First-principles data

diamond(111), with one H on each top C atom, after replacing 13.7 H per nm² by F, 0.88 nm² cell
functional: rev-vdW-DF2//r²SCAN+rVV10
remark: r2SCAN+rVV10 missed its lab check on level shifts
shift of the vacuum level from the unmodified surface, relative to the potential deep in the slab: 3.57 eV

reaction CoCp2* → Co(Cp)* + (Cp)* on Co/Si-terminated CoSi(100) precovered with 10.2 H per nm², slab area 1.56 × 10⁻¹⁴ cm² per cell
functional: rev-vdW-DF2
remark: this method missed its lab check on clean surfaces' barriers; includes a transfer of charge that depends on the cell, and is probably overstated; a lower path may have been missed; DFT didn't follow the whole path
Ea from the adsorbed reactant: 1.44 eV

stibnite (antimony(III) sulfide), substitutional Li on the Sb site, 4c site, 6-fold coordinated by sulfur, average site–S distance 2.84 Å
functional: HSE06
dNN(Li–S) at q = 0: 2.45 angstrom
displacement of Li from the lattice site in charge state 0: 0.38 angstrom
dNN(Li–S) at q = -2: 2.45 angstrom
displacement of Li from the lattice site in charge state -2: 0.55 angstrom

ZnO (hexagonal, P63mc) with 6.25% P occupancy on the Zn site (2.6×10²¹ cm⁻³), periodic array of neutral dopants, at the undoped r2SCAN lattice, site symmetry m
functional: r²SCAN
remark: not checked against measurements
change in the Fermi level's height above the CBM on including SOC (rigid bands of the undoped host filled with as many electrons): 0.000 eV

titania (P42/mnm), rutile-type lattice, shear plane (010), shear direction [001], with relaxation of all other stresses
functional: HSE06 on r²SCAN geometries
remark: past the first instability in r2SCAN; on a coarse k-mesh that may miss the band edges
energy gap Eg at the strain of maximum r2SCAN stress: 2.72 eV

InAlP2 (P-4m2) containing 1.4×10²¹ C atoms/cm³ in place of 12.5% of the In atoms, ordered alloy, periodic neutral dopants, undoped r2SCAN lattice, site symmetry m, no SOC
functional: LAK on r²SCAN geometries
remark: not checked against measurements; another form is close in energy, and other methods may prefer it; one dopant per cell can't show mixed charge states
number of itinerant carriers in the host bands per dopant: 0.00

polar orthorhombic (Pca21) Hf0.5Zr0.5O2, (011) film at -1% biaxial strain, one quasi-random Hf16Zr16O64 cell, uniform polarization reversal with oxygen crossing the cation planes, through Pbcm
functional: r²SCAN+rVV10
remark: this method missed its lab check; real films switch at far lower fields
intrinsic switching field from the maximum slope of the energy path, forward: 15.9 MV/cm
intrinsic coercive field from max. dE/dP along the path, backward switching: 15.9 MV/cm

amorphous Ga-Zn oxide (Ga:Zn = 2:1), H atom (neighbours Ga at 1.60 Å (which has 3 O), Zn at 1.93 Å (3 O); nearest O at 2.73 and 2.74 Å) at an O vacancy holding two H (charge 0; as two H on metals; the missing O was bonded to 2 Ga and 2 Zn; nearest metals Ga at 2.2 Å, Ga at 2.4 Å, Zn at 2.5 Å, Zn at 2.6 Å and Ga at 3.6 Å)
functional: r²SCAN
remark: such values missed their lab check, which had only other elements; a learned potential made the glass
²H C_Q: 0.065 MHz
EFG tensor asymmetry: 0.29

niobium diboride (P6/mmm), Si diffusing interstitially
functional: r²SCAN
Bader charge on Si at the saddle point: 1.37 e
μ(Si) at the transition state: 0 Bohr magnetons
saddle-point relaxation volume: 21.0 Å3
d_min(Si-B) at the TS: 1.89 angstrom
d_min(Si-Nb) at the TS: 2.18 angstrom

amorphous In-Ga-Zn oxide (In:Ga:Zn = 1:2:1), O atom (neighbours Ga at 1.91 Å (which has 4 O), Ga at 1.92 Å (4 O), In at 2.28 Å (5 O), In at 2.38 Å (6 O)), defect-free, quenched sample 5, 1 eV broadening, energy scale calibrated to ZnO's measured peak
functional: LAK with a full core hole on r²SCAN geometries
remark: such values missed their lab check; a learned potential made the glass
O K-edge onset energy (σ = 0.25 Mb): 532.34 eV
O K-edge XAS centroid (528–548 eV): 538.52 eV
O K-edge NEXAFS peak position (1st of 4): 533.9 eV
O K-edge XAS peak position (peak 2 of 4): 538.7 eV
O K-edge absorption peak energy (3rd of 4 peaks): 542.3 eV
O K-edge XANES peak energy (peak 4 of 4): 546.0 eV

extra iridium atom in amorphous SiOₓ where x = 1.5, net charge +3, mean of per-cell minimum-energy sites
functional: r²SCAN
remark: this method missed its lab check; the glass is a bond-switching model
d_min(Ir–X), X = any neighbouring atom: 2.22 angstrom

SiH2Cl2 adsorbed on Si-terminated IrSi(011) (b < a < c) precovered with 7.6 Si nm⁻², slab area 1.57 × 10⁻¹⁴ cm² per cell
functional: optB88-vdW//rev-vdW-DF2
remark: the same calculation in rev-vdW-DF2 missed its lab check on clean surfaces
Ead (negative = bound): -0.51 eV

the intermediate in the aqueous cleavage of the B-O bond of B(OH)2-OSi(OH)3 (a cluster model of borosilicate glass) by HF2⁻, no further explicit waters, etchant at 1 mol/L, associative path; at this point: adduct
functional: ωB97M-V/SMD//B3LYP-D4
Wiberg index of the scissile B–O bond to the leaving group: 0.80
IAO charge on the central B atom: 0.96 e
net atomic charge of the leaving O from IAO population analysis: -0.92 e
B-F Wiberg bond order (new bond): 0.70

GaF3 (01-12) facet at its site of sixfold coordination, ligand transfer F* + SiHCl(CH3)2 → Cl* + SiHF(CH3)2, which hands Cl to a top Ga atom (originally bonded to 6 F), periodic surface cell, 2.01 nm² in area
functional: transition-state theory on RPBE//r²SCAN+rVV10
remark: r2SCAN+rVV10 missed its lab check on barriers; a lower path may exist
log10 r (r in s⁻¹ per free site) from the gas phase at 1 Torr, 150 °C: -8.5
log10 r (r in s⁻¹ per free site) from the gas phase at 1 Torr, 250 °C: -6.8
log10 r (r in s⁻¹ per free site) from the gas phase at 1 Torr, 350 °C: -5.6

bare wurtzite ZnO(10-10), reaction BCl3 → BCl2* + Cl* (dissociative adsorption), simulation box cross-sectional area: 1.34 nm2
functional: r²SCAN+rVV10
ZPE correction to the activation energy relative to the adsorbed state: -0.01 eV
zero-point vibrational energy (ZPVE) correction to the transition state energy with respect to the isolated reactants: 0.02 eV
zero-point vibrational energy (ZPVE) correction to the adsorption energy prior to reaction: 0.03 eV
ΔZPE of reaction from the separated reactants to the product: 0.03 eV

amorphous oxide with a metal composition of In:Ga:Zn = 3:1:2, In atom (bonded to 6 O; 2.81 Å from the defect) at interstitial H (charge -1; as H on metal; nearest metals Zn at 1.7 Å, In at 1.9 Å, In at 2.2 Å, In at 2.8 Å and In at 3.2 Å)
functional: r²SCAN
remark: not checked against measurements; a learned potential made the glass; usually not the lowest form at this charge; without the cell's charged background, about 0.2 eV higher per unit of positive charge; with the core hole its sign may differ
initial-state ΔBE(In 1s) vs. the In mean in the defect-free film: -0.14 eV
In 1s binding energy shift without final-state effects, relative to the same atom in the absence of the defect: 0.00 eV